Q: What does DFT (LDA) give for the point defect Bi_Ge in tetragonal Ba2Ga3Al4Ge in P-4m2 (substitution level 1/4)?
A: The N(E) within ~0.4 eV of E_F is 0.283 states/eV per atom.

Task: estimate the DFT-HSE06 result for a neutral Cu-on-Ti antisite in Ti2CoCuAl4 in R-3m (32-atom cell).
Answer: N(E) within ~0.4 eV of E_F 0.371 states/eV per atom

Q: What does DFT-PBEsol give for the point defect Cd_Ag in orthorhombic SrAg2Al5 in Immm (substitution level 1/8)?
A: The N(E) within ~0.4 eV of E_F is 0.300 states/eV per atom.

Q: What does HISS give for the neutral point defect B_i in cubic Mn2Rh6B in Fm-3m (supercell size: 36 atoms)?
A: The N(E) within ~0.4 eV of E_F is 0.427 states/eV per atom and the spin polarization around the Fermi energy is 5.10 %.

Task: estimate the HSE03 result for orthorhombic La4Pt3Cu in Pmm2.
Answer: N(E) within ~0.4 eV of E_F 0.711 states/eV per atom

Task: estimate the r2SCAN+SOC result for the point defect Ga_Si in orthorhombic ordered TaNiGe0.5Si0.5 in Pmc2_1 (substitution level 1/4).
Answer: N(E) within ~0.4 eV of E_F 0.558 states/eV per atom

Q: What does DFT-PBEsol give for Sn substituting for Al in Sr3NiAl3Ge2 in P-62m (5.56% Sn)?
A: The N(E) within ~0.4 eV of E_F is 0.430 states/eV per atom.

Q: What does BEEF-vdW give for the neutral point defect V_Ba in rhombohedral Ba2Pd6SnP in R-3m (supercell size: 30 atoms) (remark: doubtful: the average over energy may be far from the value at the Fermi level itself, and can even change the other way)?
A: The N(E) within ~0.4 eV of E_F is 0.388 states/eV per atom.

Q: What does DFT-HSE06 give for the neutral point defect Mg_Si in tetragonal Mg2Rh2Si in P4/mbm (supercell size: 40 atoms)?
A: The N(E) within ~0.4 eV of E_F is 0.285 states/eV per atom.

Task: estimate the DFT-PBEsol result for the point defect Ga_Sn (8-fold site) in monoclinic Ni6Cu4Sn3Bi in Cm (substitution level 1/9).
Answer: N(E) within ~0.4 eV of E_F 0.551 states/eV per atom

Task: estimate the TM result for the point defect Sn_Ga (site 2 of 2) in TiAl3-type HfGa3 (substitution level 1/27).
Answer: N(E) within ~0.4 eV of E_F 0.260 states/eV per atom

Task: estimate the DFT-PBEsol result for D022 TaPd3.
Answer: N(E) within ~0.4 eV of E_F 0.389 states/eV per atom

Q: What does HISS give for the neutral point defect Mo_Nb in monoclinic MoNbAs3 in C2/m (supercell size: 30 atoms)?
A: The N(E) within ~0.4 eV of E_F is 0.344 states/eV per atom.

Q: What does HISS give for a neutral Al-on-Rh antisite (site 1 of 3) in La2Rh4Ga3Al in P-4m2 (30-atom cell)?
A: The N(E) within ~0.4 eV of E_F is 0.458 states/eV per atom.

Q: What does SOGGA give for tetragonal YSi3 in I4/mmm?
A: The N(E) within ~0.4 eV of E_F is 0.363 states/eV per atom.

Q: What does DFT-PBEsol give for trigonal Hf2Ni12Si7 in P-3?
A: The N(E) within ~0.4 eV of E_F is 0.499 states/eV per atom.

Q: What does MGGAC give for NbMoSSe3 in Pmm2?
A: The N(E) within ~0.4 eV of E_F is 0.432 states/eV per atom.

Task: estimate the DFT-PBEsol result for the neutral point defect V_Zn (site 3 of 7) in orthorhombic Au3Zn13 in Amm2 (supercell size: 32 atoms) (remark: doubtful).
Answer: N(E) within ~0.4 eV of E_F 0.254 states/eV per atom

Task: estimate the optB88-vdW result for the point defect As_Te in hexagonal ordered NbSe1.5Te0.5 in P-6m2 (substitution level 1/6).
Answer: N(E) within ~0.4 eV of E_F 0.785 states/eV per atom

Q: What does OFR2 give for the neutral point defect V_Pt (site 1 of 4) in tetragonal MgPt9Al2 in P4/mmm (supercell size: 48 atoms)?
A: The N(E) within ~0.4 eV of E_F is 0.669 states/eV per atom.

Q: What does rMS-RPBEl give for the point defect Rh_Si in hexagonal Fe5Si3 in P6_3/mcm (16.7% Rh doping)?
A: The N(E) within ~0.4 eV of E_F is 0.704 states/eV per atom, the spin polarization around the Fermi energy is -44.62 %, the total spin magnetic moment of the cell is 21.48 Bohr magnetons and the maximum local spin moment is 2.767 Bohr magnetons.

Task: estimate the TM result for tetragonal YMn4Al8 in I4/mmm.
Answer: N(E) within ~0.4 eV of E_F 0.641 states/eV per atom

Task: estimate the r2SCAN+SOC result for Zr7TiCo4 in P1 (middle pair).
Answer: N(E) within ~0.4 eV of E_F 1.054 states/eV per atom

Task: estimate the DFT-PBEsol result for monoclinic Ti8CdCu3 in C2/m.
Answer: N(E) within ~0.4 eV of E_F 0.903 states/eV per atom